Simulation summary

Formula & Space group & Method & Remark & Formation energy per atom [eV/atom] & observed \\
\hline
FeTlS₂ & C2/m & SCAN & not the ground state; doubtful: it includes the strain energy of another functional's geometry & -0.34 & - \\
Ti₂PbCaO₆ & Pmm2 & N12 & - & -2.68 & - \\
zinc-blende strontium oxide & - & RPA@r2SCAN & - & -2.80 & SrO (NaCl type, Fm-3m): formation enthalpy = -592 kJ/mol, or -3.068 eV/atom (298 K) \\
NiPdP & P6̄2m & r2SCAN meta-GGA & - & -0.47 & - \\